Simulation summary

1. low-density amorphous InGaZnO4 (5.53 g/cm³), Zn atom (bonded to 3 O; 2.66 Å from the defect) at an O vacancy holding one H (charge -1; as H on metal; the missing O was bonded to 1 Ga and 3 Zn; nearest metals Zn at 2.0 Å, Ga at 2.2 Å, Zn at 2.5 Å, Zn at 2.5 Å and Zn at 2.7 Å): r²SCAN (remark: such values missed their lab check; a learned potential made the glass; it may ionize in a larger cell; metals trap two of the electrons, and in HSE06 such forms are almost never as stable as charge +1) ⁶⁷Zn quadrupolar coupling constant C_Q -17.5 MHz, asymmetry parameter of the nuclear quadrupole interaction 0.62